Computed values

Task: estimate the r2SCAN+rVV10 result for the In$_{2}$Se$_{3}$ monolayer (α-In$_{2}$Se$_{3}$ type) (at -1% biaxial strain, uniform polarization reversal at fixed lattice, starting with the fourfold metal below and sixfold above, s is the path length over all atoms) (remark: not checked against measurements).
Answer: electrostatic potential difference Δφ at reaction coordinate s = 0.27 Å, vacuum above minus below -1.37 V, electrostatic potential difference Δφ at reaction coordinate s = 0.55 Å, vacuum above minus below -1.33 V, electrostatic potential difference Δφ at reaction coordinate s = 0.76 Å, vacuum above minus below -1.28 V, electrostatic potential difference Δφ at reaction coordinate s = 1.01 Å, vacuum above minus below -1.18 V, electrostatic potential difference Δφ at reaction coordinate s = 1.25 Å, vacuum above minus below -1.07 V and electrostatic potential difference Δφ at reaction coordinate s = 1.58 Å, vacuum above minus below -0.85 V